Calculated properties

Formula & Space group & Case & Functional & Remark & Result \\
\hline
corundum (Al₂O₃) & - & C–Ga defect pair (CO–GaAl), +3 charge state, S = 1/2, symmetry close to C1 & r2SCAN on HSE06 geometries & - & net spin on all the Al atoms 0.07 electrons; net spin on all the C atoms 0.58 electrons; net spin on all the Ga atoms 0.03 electrons; net spin on all the O atoms 0.32 electrons \\
a-Ga-Zn-O (cation ratio Ga:Zn = 1:2) & - & Ga atom (neighbours O at 1.83, 1.84 and 1.87 Å; H at 1.62 Å; nearest metal Zn at 2.78 Å; 1.62 Å from the defect) at an O vacancy with one H 2.1 Å away (charge +1; as H on metal; the missing O was bonded to 3 Ga; the metals nearest to the vacant site are Ga at 1.9 Å, Ga at 2.2 Å, Ga at 2.4 Å, Zn at 2.6 Å and Zn at 2.7 Å) & r2SCAN & not checked against measurements; a learned potential made the glass; without the cell's charged background, about 0.2 eV higher per unit of positive charge; with the core hole its sign may differ & initial-state Ga 1s binding-energy shift (relative to its element's mean in the defect-free film) 0.30 eV; initial-state Ga 1s binding-energy shift (relative to the same atom without the defect) -0.05 eV \\
a-In-Zn-O (cation ratio In:Zn = 2:1) & - & O atom (bonded to 1 In and 2 Zn; 2.88 Å from the defect) at an O vacancy holding two H (charge 0; as two H on metals; the missing O was bonded to 4 In; nearest metals In at 2.1 Å, In at 2.3 Å, In at 2.4 Å, In at 2.8 Å and Zn at 3.7 Å) & LAK on r2SCAN geometries & such values missed their lab check; a learned potential made the glass & quadrupole coupling C_Q of ¹⁷O 4.31 MHz \\
surface reaction Al(CH₃)₂Cl₂_ads → Al(CH₃)Cl₂_ads + CH₃_ads on Ni₂Al₃(101̄1), Al termination & - & - & rev-vdW-DF2 & - & Al-C distance in the transition state (breaking bond) 2.77 Å; magnitude of the transition state's imaginary frequency (rigid slab) 86 cm-1; net Bader charge on the adsorbate in the transition state -1.97 e; zero-point correction to the forward barrier -0.02 eV \\
Al(CH₃)₂Cl on the Al-terminated (110) surface of Al₃Ti precovered with 8.6 Br/nm² & - & slab area 1.4 × 10⁻¹⁴ cm² per cell & rev-vdW-DF2 & this method missed its lab check on clean surfaces; the surface itself rearranges; the layer rearranges into a lower form than its reference; may include a further rebuilding of the surface & adsorption energy (negative if bound) -0.28 eV \\
Zr₃Al & Pm3̄m & randomly distributed Zr vacancies, 5.8 defects per 100 lattice sites, i.e. 8% of the Zr sublattice & PBEsol & - & density 5.90 g/cm³; volume change from the perfect crystal with as many sites (uncertain by 0.5 points or more) -3.0 % \\
m-HfO₂(001), aminated, with bridging NH₂ and bridging OH densities of 3.8 and 3.8 per nm² respectively & - & band of the Hf-N stretch of NH2 bonded to two Hf (one mode per cell) at the reacting site after the step N-H* + MoO2Cl2 → N-MoO2Cl* + HCl, computational cell 1.1 nm² in area & PBEsol & the product may have lower forms & mean length of the stretching bonds 2.188 Å \\
Wulff shape of α-PbO2-type (Pbcn) GeO2 & - & with water at a chemical potential of -1.5 eV from a free molecule's energy at 0 K, built from the faces (001), (100), (110) & r2SCAN+rVV10 & not checked against measurements & area share of the (110) faces 74 %; area share of the (001) faces 26 %; area share of the (100) faces 0.0 % \\
a-InGaZnO₄ with 6.9 surface OH sites per nm² & - & band of the bend of OH bonded to Ga and In (the 2nd highest in wavenumber of 4 such; one mode per cell) at the reacting site before the step O-H* + O-AlCl2* → (O)2AlCl* + HCl (earlier: AlCl3 monomer binds at O-H and loses Cl as HCl), computational cell 1.2 nm² in area & PBEsol & not checked against measurements; one small patch, and a learned potential made the glass; other bonds also changed, which the equation doesn't show; rough, from few k-points & infrared intensity (per cell, summed over both in-plane directions) 170 km/mol \\
SiGe etching by aqueous OH⁻ plus N(CH₃)₄⁺ (cluster GeH₂(OH)-SiH₃, Ge-Si bond broken) & - & associative mechanism, 3 additional explicit waters, preformed etchant complex at 1 mol/L & B3LYP-D4/C-PCM & this method missed its lab check; ωB97M-V's barriers for Ge and SiGe are far above those from measured etch rates & Gibbs energy rise at 25 °C (between the two points that set ωB97M-V's barrier) 104.2 kJ/mol \\
amorphous Ru₃₆Ta₅₄C₁₀ (a-Ru₃₆Ta₅₄C₁₀) & - & prepared by the melt-quenching technique & PBEsol & a learned potential made the glass & typical distance from C to the nearest C 3.32 Å; typical distance from C to the nearest Ru 2.18 Å; typical distance from C to the nearest Ta 2.12 Å; typical distance from Ru to the nearest Ru 2.67 Å; typical distance from Ru to the nearest Ta 2.54 Å; typical distance from Ta to the nearest Ta 2.83 Å \\
a-Ga-Zn-O (cation ratio Ga:Zn = 1:1) & - & O atom (bonded to 2 Ga and 1 Zn; 2.68 Å from the defect) at an O vacancy (charge 0; the missing O was bonded to 2 Ga and 1 Zn; nearest metals Ga at 1.5 Å, Ga at 1.7 Å, Ga at 3.5 Å, Ga at 3.6 Å and Zn at 3.6 Å) & r2SCAN & such values missed their lab check; a learned potential made the glass; includes a lasting rearrangement of the glass & quadrupole coupling C_Q of ¹⁷O 5.03 MHz; field-gradient asymmetry η 0.18 \\
hexagonal La₂O₃ with a bare (0001) surface & - & surface O atom (bonded to 4 La; 1.1 Å below the adsorbate-free surface's top heavy atom) beside reacted SiH2I2 (split into H2ISi (on La and O) and I (on La)), coverage = 0.83/nm2 & r2SCAN ΔSCF on r2SCAN+rVV10 geometries & its lab check passed, but had no case like this; other products may be lower; a little less sure, as it converged slowly & core-level O 1s binding energy (from the vacuum level of the adsorbate-free surface, calibrated to one measured line) 532.81 eV \\
polar orthorhombic (Pca21) ZrO2 with Ge on 3.12% of the cation sites and Sn on 3.12% of the cation sites & - & stress-free, one quasi-random Zr30GeSnO64 cell, uniform polarization reversal through the tetragonal structure & r2SCAN & not checked against measurements & switching barrier 24.0 meV per formula unit; energy of the reversed state relative to the start, with the dopants left in place 4.6 meV per formula unit; spontaneous polarization (half the charge switched along c) 44.9 μC/cm² \\
alpha-Ga₂O₃ & - & N substituting for O (NO), q = -1 & r2SCAN + T-matrix & not checked against measurements; the defect's scattering is probably a little low; a charged defect's resonance can depend on the cell's size & lowest resonant phonon-scattering frequency (sharp or broad, from the scattering phase shifts) 4.2 THz \\
MoF₆ on Si-precovered Mo(321) (5.4 Si/nm²) & - & slab area 1.11 × 10⁻¹⁴ cm² per cell & rev-vdW-DF2 & - & shortest bond from adsorbate F to surface Si 1.76 Å; shortest bond from adsorbate F to surface Mo 2.12 Å; longest Mo-F bond length within the adsorbate 2.23 Å \\
amorphous In-Ga-Zn oxide (In:Ga:Zn = 3:2:1) & - & Ga atom (bonded to 5 O; 3.53 Å from the defect) at an O vacancy holding two H (charge 0; as two H on metals; the missing O was bonded to 2 In and 2 Ga; nearest metals Ga at 1.6 Å, Ga at 1.9 Å, In at 2.9 Å, In at 3.4 Å and In at 3.5 Å) & r2SCAN & not checked against measurements; a learned potential made the glass; includes a lasting rearrangement of the glass; with the core hole its sign may differ & initial-state Ga 1s binding-energy shift (relative to its element's mean in the defect-free film) 0.48 eV; initial-state Ga 1s binding-energy shift (relative to the same atom without the defect) 0.38 eV \\
O vacancy near the interface of Hf₀.₅Zr₀.₅O₂/SiO₂ on the Si(001) substrate & - & 0.2 Å into the Si from interface 4, the lower (001) face of Si against SiO2, at a site bonded to 2 Si & HSE06 & one site in one model; one charge is only metastable; this method missed its lab check & transition level above valence band of Si (0/-1) 2.63 eV; transition level below conduction band of Si (0/-1) -1.51 eV; transition level above valence band of amorphous Hf0.5Zr0.5O2 (0/-1) 5.92 eV; transition level below conduction band of amorphous Hf0.5Zr0.5O2 (0/-1) -0.61 eV; transition level above valence band of amorphous SiO2 (0/-1) 6.41 eV; transition level below conduction band of amorphous SiO2 (0/-1) 1.07 eV \\
bare rhodium (111) substrate & - & band of the antisymmetric C-H stretch of CH3 bonded to Si (6 modes per cell) at the reacting site after the step SiMe3(NMe2) → SiMe3* + NMe2*, computational cell 1.0 nm² in area & r2SCAN+rVV10 & not checked against measurements; the product may have lower forms & infrared intensity (per cell, field normal to the surface) 27 km/mol \\
thermal ALD of W on W(110) from WCl5, then B2H6 & - & doses: 10 Pa for 2 s then 100 Pa for 10 s, with 5 s purges & a mean-field microkinetic model on optB88-vdW//rev-vdW-DF2 (worse than guessing on published processes) & this model missed its lab check; self-limited growth; the outcome rests on a by-product's vapour pressure, which is very unsure & net W growth per cycle (200 °C) 13 atoms/nm² \\
Br atom transfer from adsorbed SiBrCl to the Si-terminated Mo₅Si₃(110) surface, leaving SiCl* & - & - & rev-vdW-DF2 & this method missed its lab check & activation barrier from the adsorbed reactant 0.57 eV \\
gas-phase reaction LaCp2(CF3) → LaCp2 + CF3 & - & - & a collision-limit estimate on ωB97M-V//PBE0-D3(BJ) & not checked against measurements & log10 of an upper bound on the high-pressure rate constant in s⁻¹ (200 °C) -20.3; log10 of an upper bound on the high-pressure rate constant in s⁻¹ (300 °C) -13.4; log10 of an upper bound on the high-pressure rate constant in s⁻¹ (400 °C) -8.5 \\
substrate-free Hf₀.₅Zr₀.₅O₂ film 6 cation layers thick, cut parallel to the (1̄11) plane of the monoclinic P21/c crystal & - & Hf and Zr in alternate planes, with 2 H2O taken up on each face, doped with 2 N for O and 1 O vacancy per 44 Å² cell, dopants in the outermost cation layer at the face with the higher vacuum level before doping & r2SCAN on r2SCAN+rVV10 geometries & the same calculation in r2SCAN+rVV10 missed its lab check & segregation energy from the film's middle (negative if favorable) -2.035 eV per N \\
adsorbate-free TiN(100) & - & ordered monolayer of the thiol C8H18S (R-SH → RS* + ½ H2, R = octyl) & rev-vdW-DF2 & not checked against measurements; a small difference, which magnifies errors & reaction energy per added molecule (on going from 3.20 to 3.74 per nm², negative if favourable) -1.2 eV \\